Simulation summary

| formula | system | functional | remark | result |
|---|---|---|---|---|
| interstitial H in amorphous In-Ga-Zn oxide (In:Ga:Zn = 1:3:2) | mean over 3 sites with 2 Ga around the hydroxyl's O, Fermi level at the conduction band minimum, against ½H2 | hybrid DFT (HSE06) | a learned potential made the glass; not checked against measurements | ΔE_f (charge +1) -0.16 eV |
| La₂Si₂O₇ (amorphous) | reaction Si-O + H2O → Si-OH + H-O of one molecule with one Si-O bond, at one 1.59 Å bond picked for a low transition state, with the attacked Si bonded to 4 O, and the leaving O to 1 Si and 2 La at angles of 105° and 141° to the bond, at the transition state | r2SCAN+rVV10 | a learned potential made the glass; other bonds change too; the attacked bond doesn't fully break; a higher saddle may lie on the way | partial charge of the attacked silicon from Bader analysis 3.22 e; leaving O Bader charge -1.49 e; atoms-in-molecules (AIM) net charge of the molecule's oxygen -1.35 e; Bader charge q(H) of the transferred atom 0.66 e |
| cubic boron nitride | Zn substituting for B, defect charge -1, carrier-phonon scattering not included | HSE06 (partly with r2SCAN force constants) + T-matrix and Boltzmann transport | the same calculation in r2SCAN missed its lab check on dopants that give free carriers; the defect's scattering is probably a little low | lattice thermal conductivity at room temperature for a defect concentration of 1 × 10¹⁷ cm⁻³ 900 W/(m·K); κ_lat(300 K) at a defect concentration of 1×10¹⁸ cm⁻³ 867 W/(m·K); phonon contribution to the thermal conductivity at room temperature with 1 × 10¹⁹ defects per cm³ 716 W/(m·K); phononic thermal conductivity at room temperature with 1 × 10²⁰ defects per cubic centimeter 372 W/(m·K); phonon heat conductivity for 1 × 10²¹ defects per cubic centimeter at room temperature 115 W/(m·K) |
| F_i defect in amorphous In-Ga oxide, cation ratio In:Ga = 1:1 | mean over sites, Fermi level at the conduction band minimum, against ½F₂ | hybrid DFT (HSE06) | a learned potential made the glass; not checked against measurements | ΔE_f (charge -1) -2.98 eV |